DFT results

Formula & System & Functional & Bader atomic charge of Si [e] & Total Bader charge on the ligands [e] & Outward movement of the Si atom [Å] & Shortest Si–surface bond length [Å] & Number of remaining Si–surface bonds \\
\hline
α-cristobalite SiO2(101) with 4.9 F per nm² & top Si atom (originally bonded to 3 O and 1 F) carrying 1 CF3COO (the surface has 1 F fewer), 1.63 nm² cell & r²SCAN+rVV10 & 3.36 & -0.85 & 0.00 & 1.60 & 3 \\